Computed values

compound, space group, functional, result
copper manganese sulfide (CuMnS2), "Pnma, no. 62", DFT (r2SCAN), magnetic moment per atom 0.00 μB/atom
GaZr4P2Se4, P2/m, DFT (r2SCAN), mean atomic volume 22.6 Å3/atom
potassium titanium sulfide (K2TiS3), "C2/c, no. 15", "the study of doping limits (r2SCAN+rVV10, against HSE06's band edges)", n-type doping limit below the conduction band minimum -0.38 eV
calcium lanthanum copper oxide (Ca2LaCu4O8), "P2/c, no. 13", DFT (r2SCAN), magnetic moment per atom 0.00 μB/atom